Relaxed structures from a DFT study of these cases:
- atomic O on the N-terminated ε-TaN(10-11) surface; 1.2 O atoms/nm²
- subsurface interstitial O under the N-terminated ε-TaN(10-11) surface; 1.2 O atoms/nm²
- inward diffusion of O at the N-terminated ε-TaN(10-11) surface; 1.2 O atoms/nm²
- outward diffusion of O at the N-terminated ε-TaN(10-11) surface; 1.2 O atoms/nm²
- the transition state for diffusion of O into the N-terminated ε-TaN(10-11) surface; 1.2 O atoms/nm²

They can include metastable forms, forms that only their symmetry keeps from distorting, and reference structures, such as a clean host or a free molecule. Many lattices were held, and may come from another functional. Learned potentials proposed many of the starting structures, and made any amorphous part.

A slab (45 N, 1 O and 45 Ta atoms), relaxed in rev-vdW-DF2 with the first 33 atoms held:
91
Lattice="9.488 0 0 -3.4012 8.8574 0 0 0 25.2" pbc="T T F"
N 0.359 2.33 5.5
N 5.551 5.282 5.5
N 1.255 8.235 5.5
Ta 6.535 0.306 6.053
Ta 2.239 3.258 6.053
Ta -2.057 6.211 6.053
Ta 0.359 0.523 6.462
N 7.238 2.316 6.462
Ta 5.551 3.475 6.462
N 2.942 5.268 6.462
Ta 1.254 6.428 6.462
N -1.355 8.221 6.462
Ta 3.671 0.74 6.87
Ta -0.625 3.692 6.87
Ta 4.566 6.645 6.87
N 3.864 2.828 7.423
N -0.433 5.78 7.423
N 4.759 8.732 7.423
N 5.551 0.68 7.949
N 1.254 3.633 7.949
N 6.446 6.585 7.949
Ta 7.431 1.608 8.502
Ta 3.134 4.561 8.502
Ta -1.162 7.513 8.502
N 2.942 0.666 8.91
Ta 1.254 1.825 8.91
N -1.355 3.619 8.91
Ta 6.446 4.778 8.91
N 3.837 6.571 8.91
Ta 2.15 7.73 8.91
Ta 4.566 2.043 9.318
Ta 0.27 4.995 9.318
Ta 5.462 7.948 9.318
N -0.428 1.179 9.878
N 4.764 4.13 9.879
N 0.464 7.085 9.875
N 6.447 1.98 10.41
N 2.15 4.935 10.404
N -2.145 7.886 10.407
Ta 4.033 5.868 10.943
Ta 8.324 2.913 10.951
Ta -0.263 8.826 10.951
Ta 6.455 0.176 11.365
N 3.843 1.976 11.371
Ta 2.159 3.132 11.369
N -0.463 4.923 11.36
Ta -2.149 6.082 11.365
N 4.741 7.877 11.366
Ta 0.275 0.394 11.778
Ta 5.468 3.347 11.785
Ta 1.162 6.301 11.765
N 0.465 2.482 12.318
N 5.654 5.439 12.327
N 1.362 8.403 12.318
N 2.159 0.333 12.845
N 3.038 6.25 12.81
N 7.346 3.276 12.86
Ta 4.038 1.281 13.428
Ta -0.269 4.216 13.399
Ta 4.91 7.164 13.424
N 9.045 0.286 13.837
Ta 7.365 1.455 13.831
N 4.744 3.283 13.843
Ta 3.059 4.455 13.793
N 0.427 6.223 13.795
Ta -1.267 7.386 13.805
Ta 1.16 1.685 14.219
Ta 6.344 4.669 14.239
Ta 2.07 7.594 14.18
N 1.369 3.791 14.737
N 5.66 0.845 14.802
N 6.528 6.767 14.806
N 3.019 1.647 15.257
N -1.25 4.566 15.267
Ta 0.658 5.55 15.83
Ta 5.888 8.501 15.94
Ta 4.948 2.671 15.962
Ta 8.275 2.724 16.185
Ta 3.919 5.861 16.246
O 1.356 7.5 16.215
N 0.495 1.63 16.29
N 5.587 4.703 16.304
Ta -0.345 8.679 16.281
Ta 2.132 3.129 16.537
Ta -2.116 6.041 16.577
Ta 6.224 0.23 16.696
N 6.702 2.139 17.139
N 2.289 5.041 17.071
N 4.301 7.695 17.065
N -1.978 7.92 17.155
N 4.384 0.98 17.297
